- ferroelectric SBT, Li incorporated on the Sr sublattice (LiSr): DFT (r2SCAN) Q_Bader(Li), q = +1 0.93 e, Q_Bader(Li), q = -1 0.93 e
- arsenic(III) selenide (#12), Li incorporated on the As sublattice (LiAs), Wyckoff letter i, multiplicity 4, bonded to 6 Se, mean bond length 2.68 Å: r2SCAN+rVV10 Q_Bader(Li), q = 0 0.88 e, Q_Bader(Li), q = -2 0.88 e
- cristobalite-like germanium(IV) selenide (#122), interstitial Li (Li_i): r2SCAN+rVV10 (remark: this charge state isn't settled) Q_Bader(Li), q = -1 0.88 e
- InAl3As4 (P-43m), interstitial Li, an ordered alloy: DFT (r2SCAN) Q_Bader(Li), q = +1 0.87 e